## BeMnS2 in I-42d, no. 122
SevenNet-0 (machine-learned potential) results
enthalpy of formation: -0.8 eV atom⁻¹

## CaPbTl2Se2Br2 in R3m, no. 160, shear strain of +3.6% between the [0001] and [11-20] directions
optB88-vdW results
theoretical smallest direct gap: 1.450 eV

## Na4MgSi2Se6 in C2, no. 5, -1% strain applied along the [100] axis
DFT-r2SCAN results
ΔE vs. the undeformed cell: 0.514 meV per atom
longitudinal stress in uniaxial tension (+) or compression (−): -0.646 GPa

## In2AsPS6 in Imm2, no. 44
DFT-HSE06 results
theoretical energy band gap: 2.0 eV

## Ba2CoAuN in P4/mmm, -0.5% biaxial strain in the (001) plane
vdW-DF-cx results
theoretical energy band gap: 0.0 eV

## TiNbSi4 in C2/m, no. 12
DFT (LDA) results
DOS near EF (about ±0.4 eV): 0.429 states/eV per atom

## C10Br8N2 in P2_1/c, no. 14
r²SCAN+D3(BJ) results
directional harmonic mean hole mass ⟨1/mh*⟩⁻¹: 3.639 m_e

## Cs3Ag2I in P4/mmm, no. 123
N12-SX results
theoretical smallest direct gap: 1.341 eV